| crystal | space group | method | reflectance trough wavelength [nm] | minimum reflectance of the dip [%] |
|---|---|---|---|---|
| NpPtPH | P3m1 | r²SCAN | 520 | 37 |
| CeRhAsN | P4/nmm | r²SCAN | 460 | 38 |
| tetragonal CrMnCo2 | P4/mmm | r²SCAN | 400 | 56 |
| tetragonal HfNbRu2 | P4/mmm | r²SCAN | 740 | 48 |
| orthorhombic ZrAgZn14 | Amm2 | r²SCAN | 630 | 69 |
| ScZrCoRu | P4mm | r²SCAN | 640 | 47 |
| CuAuO2 | C2/m | r²SCAN | 480 | 31 |
| rhombohedral AgAu2Cd4 | R-3m | r²SCAN | 480 | 56 |
| tetragonal AgZn2MnS4 | I-42m | r²SCAN | 750 | 5 |
| tetragonal Ca2Sc2Bi2P | I4/mmm | r2SCAN+rVV10 | 400 | 41 |
| Ca2AgZn3 | Fmmm | r²SCAN | 640 | 66 |
| tetragonal HfZrNi2Pd2In2 | P-4m2 | r²SCAN | 720 | 44 |
| trigonal Pt3Rh2Se10 | P-3m1 | r2SCAN+rVV10 | 520 | 47 |
| cubic Rh7Pd | Fm-3m | r²SCAN | 420 | 77 |
| hexagonal BaSrGa4 | P6/mmm | r²SCAN | 540 | 24 |
| tetragonal Y2TaPt4Si3 | P-4m2 | r²SCAN | 650 | 39 |